DFT results

With PBEsol ΔSCF on r2SCAN+rVV10 geometries, we obtain for a surface Rh atom (bonded to H and 9 Rh, and to Ge of the adsorbate; 0.1 Å above the adsorbate-free surface's top heavy atom; one of 3 alike) beside reacted GeH4 (split into GeH (on Rh) and 3 × H (on Rh)) on clean Rh(111) (coverage 1.01 per nm²) (remark: its lab check passed, but had no case like this; other products may be lower) a Rh 3d5/2 core-level binding energy relative to E_F (calibrated against one experimental peak) of 306.98 eV and a ΔBE(Rh 3d5/2) vs. the substrate peak of -0.24 eV.